Calculated properties

Formula  Case  Functional  Remark  Cation–anion polar displacement along the film normal in cation plane 1 [Å]  Cation–anion polar displacement along the film normal in cation plane 2 [Å]  Cation–anion polar displacement along the film normal in cation plane 3 [Å]  Cation–anion polar displacement along the film normal in cation plane 4 [Å]  Cation–anion polar displacement along the film normal in cation plane 5 [Å]  Cation–anion polar displacement along the film normal in cation plane 6 [Å]
a shorted capacitor of tetragonal (P4mm) PbZr0.5Ti0.5O3 (001) between Cu(001) electrodes  16 cation planes thick, ending in (Zr,Ti)O2 below and PbO above, ordered alloy, fcc Cu strained to fit the film, single domain, polarized toward the top interface, planes counted from the interface that the polarization points away from  r²SCAN+rVV10  not checked against measurements  0.37  0.43  0.35  0.46  0.35  0.47
capacitor at V = 0 (film: wurtzite ZnO (0001), both electrodes: ZrN (111) with N termination)  8 cation planes thick, rock-salt ZrN strained to fit the film, abrupt single-domain model, planes counted from the interface that the polarization points away from  r²SCAN+rVV10  not checked against measurements  0.55  0.58  0.59  0.59  0.59  0.59
wurtzite AlN(0001) capacitor with short-circuited Cr(111) electrodes  8 cation planes thick, bcc Cr strained to fit the film, abrupt single-domain model, planes counted from the interface that the polarization points away from  r²SCAN+rVV10  not checked against measurements; an electrode reconstructed  0.59  0.60  0.59  0.59  0.59  0.59